First-principles data

[r2SCAN+rVV10] CO on an initially clean (110) surface of GaSb, associative (non-dissociative) adsorption at 0.63 nm⁻²: shortest bond from adsorbate C to surface Ga = 2.11 Å, largest change in C-O bond length on adsorption = 0.004 Å